| formula | symmetry | system | functional | remark | (PF/τ)_max (300 K) [×10¹⁰ W/(m K² s)] | (PF/τ)_max (600 K) [×10¹⁰ W/(m K² s)] | (PF/τ)_max (900 K) [×10¹⁰ W/(m K² s)] |
|---|---|---|---|---|---|---|---|
| orthorhombic NaClO₄ | Cmcm, no. 63 | hole-type charge carriers | HSE06 with spin–orbit coupling | The holes are so heavy that they may hop rather than move in bands, which the calculation assumes | 22 | 29 | 30 |
| HoAl3(BO3)4 | R32 | holes | r2SCAN with spin–orbit coupling | The holes are so heavy that they may hop rather than move in bands, which the calculation assumes | 2.8 | 4.8 | 8.8 |